r2SCAN+rVV10 run on Ba4Cl10K in C2/m finished: volume = 31.9 Å^3/atom
r2SCAN+rVV10 run on F6H4NSb in C2/c finished: mean Bader effective charge Q_B of N = -1.13 e, mean Bader effective charge Q_B of H = 0.51 e, mean Bader effective charge Q_B of Sb = 3.39 e, mean Bader effective charge Q_B of F = -0.72 e
r2SCAN + spin-orbit coupling run on Ag3Zn2F7 in I4/mmm finished: hole-band spin splitting = 0.00 meV, VB spin-splitting coefficient α = 0.00 eV Å, spin-splitting energy ΔE (CB) = 0.00 meV, CB spin-splitting coefficient α = 0.00 eV Å
DFT-r2SCAN run on NiPtRhZn in I-4m2 finished: modulus of rigidity = 73.5 GPa, Young modulus = 198 GPa, Poisson's ratio = 0.35, calculated density = 13.2 g/cm3, hydrostatic bulk modulus = 213 GPa, universal anisotropy index A^U = 3.0
DFT-r2SCAN run on IrTeSe2 in P1 finished: electronic density of states at the Fermi level N(E_F) = 0.030 per eV per atom
r2SCAN+U run on O24P7V4 in P-1 finished: ΔE_f = -2.50 eV per atom
DFT-r2SCAN run on CuGd2Si3 in Fmmm finished: calculated band gap E_g = 0.00 eV
DFT-r2SCAN run on Mn2NbP12 in C2/c finished: single-crystal elastic constant C11 = 264 GPa, single-crystal elastic constant C12 = 66.3 GPa, single-crystal elastic constant C13 = 75.9 GPa, single-crystal elastic constant C22 = 324 GPa, single-crystal elastic constant C23 = 44.2 GPa, single-crystal elastic constant C33 = 296 GPa
DFT-r2SCAN run on Cu6LiRh in P-6m2 finished: ΔE_f = -0.03 eV per atom
DFT-r2SCAN run on IrTa3 in Pm-3n finished: modulus of rigidity = 136 GPa, Young modulus = 348 GPa, Poisson's ratio = 0.28, calculated density = 18 g/cm3, hydrostatic bulk modulus = 260 GPa, universal anisotropy index A^U = 0.50
DFT-r2SCAN run on O12Pt3Rh4Sr in Im-3 finished: mean Bader effective charge Q_B of Sr = 1.64 e, mean Bader effective charge Q_B of Pt = 1.27 e, mean Bader effective charge Q_B of Rh = 1.47 e, mean Bader effective charge Q_B of O = -0.95 e
DFT-r2SCAN run on FeNiV2 in P4/mmm finished: product of resistivity and electron mean free path along the least favourable axis = 7.77 ×10⁻¹⁶ Ω m², transport spin polarization = -21 %